Simulation summary

According to r²SCAN, a calcium-on-aluminum substitution paired with a hafnium-on-aluminum substitution in w-aluminum nitride has a (+2/+1) thermodynamic transition level above the valence band edge of -0.30 eV, a (+1/0) thermodynamic transition level above the valence band edge of 0.21 eV and a (0/−1) thermodynamic transition level above the valence band edge of 4.73 eV.
At the r²SCAN with HSE06 band edges level, C on O's site in Nb2P4O15 in P21 (site 2a at 0.48 0.77 0.72) (remark: further charges may be stable) shows a (+2/+1) thermodynamic transition level above the valence band edge of 2.35 eV, a (+2/+1) thermodynamic transition level below the conduction band edge of 3.00 eV, a (+1/0) thermodynamic transition level above the valence band edge of 3.58 eV and a (+1/0) thermodynamic transition level below the conduction band edge of 1.76 eV.